Simulation summary

formula & theory & remark & result \\
\hline
non-crystalline In$_{0.51}$Si$_{0.26}$Sn$_{0.23}$O$_x$ & r²SCAN+rVV10 & a learned potential made the glass; this method failed its lab check; its conductivities tend to be low & Allen-Feldman thermal conductivity at 100 K 0.372 W/mK; Allen-Feldman thermal conductivity at 150 K 0.482 W/mK; Allen-Feldman thermal conductivity at 200 K 0.555 W/mK; Allen-Feldman thermal conductivity at 250 K 0.606 W/mK; Allen-Feldman thermal conductivity at 400 K 0.686 W/mK; Allen-Feldman thermal conductivity at 500 K 0.712 W/mK \\
melt-quenched amorphous La$_{0.39}$Ti$_{0.37}$Si$_{0.24}$O$_{1.805}$ & r²SCAN+rVV10 & a learned potential made the glass; this method failed its lab check; its conductivities tend to be low & Allen-Feldman thermal conductivity at 600 K 0.867 W/mK \\
melt-quenched amorphous C$_{0.5}$H$_{0.31}$Si$_{0.19}$ (mass density 1.668 g cm⁻³) & r²SCAN+rVV10 & a learned potential made the glass; this method failed its lab check; its conductivities tend to be low & Allen-Feldman thermal conductivity at 100 K 0.276 W/mK; Allen-Feldman thermal conductivity at 150 K 0.391 W/mK; Allen-Feldman thermal conductivity at 200 K 0.470 W/mK; Allen-Feldman thermal conductivity at 250 K 0.525 W/mK; Allen-Feldman thermal conductivity at 400 K 0.613 W/mK; Allen-Feldman thermal conductivity at 500 K 0.641 W/mK \\
melt-quenched amorphous Ta$_{0.71}$Si$_{0.24}$Al$_{0.05}$O$_{2.33}$ & r²SCAN+rVV10 & a learned potential made the glass; this method failed its lab check; its conductivities tend to be low & Allen-Feldman thermal conductivity at 600 K 0.704 W/mK \\
melt-quenched amorphous Si$_{0.8}$Ge$_{0.12}$P$_{0.08}$O$_{2.04}$ & r²SCAN+rVV10 & a learned potential made the glass; the cells have voids; this method failed its lab check; its conductivities tend to be low & Allen-Feldman thermal conductivity at 600 K 0.950 W/mK \\
melt-quenched amorphous Si$_{0.52}$Al$_{0.35}$B$_{0.13}$O$_{1.76}$ & r²SCAN+rVV10 & a learned potential made the glass; this method failed its lab check; its conductivities tend to be low & Allen-Feldman thermal conductivity at 100 K 0.419 W/mK; Allen-Feldman thermal conductivity at 150 K 0.594 W/mK; Allen-Feldman thermal conductivity at 200 K 0.720 W/mK; Allen-Feldman thermal conductivity at 250 K 0.811 W/mK; Allen-Feldman thermal conductivity at 400 K 0.974 W/mK; Allen-Feldman thermal conductivity at 500 K 1.03 W/mK \\
melt-quenched amorphous C$_{0.58}$H$_{0.42}$ (mass density 1.944 g cm⁻³) & r²SCAN+rVV10 & a learned potential made the glass; the glass is under strong stress; this method failed its lab check; its conductivities tend to be low & Allen-Feldman thermal conductivity at 100 K 0.383 W/mK; Allen-Feldman thermal conductivity at 150 K 0.612 W/mK; Allen-Feldman thermal conductivity at 200 K 0.812 W/mK; Allen-Feldman thermal conductivity at 250 K 0.980 W/mK; Allen-Feldman thermal conductivity at 400 K 1.33 W/mK; Allen-Feldman thermal conductivity at 500 K 1.48 W/mK \\
melt-quenched amorphous As$_{26}$S$_5$Se$_{69}$ & r²SCAN+rVV10 & a learned potential made the glass; this method failed its lab check; its conductivities tend to be low & Allen-Feldman thermal conductivity at 100 K 0.129 W/mK; Allen-Feldman thermal conductivity at 150 K 0.137 W/mK; Allen-Feldman thermal conductivity at 200 K 0.140 W/mK; Allen-Feldman thermal conductivity at 250 K 0.141 W/mK; Allen-Feldman thermal conductivity at 400 K 0.143 W/mK; Allen-Feldman thermal conductivity at 500 K 0.143 W/mK \\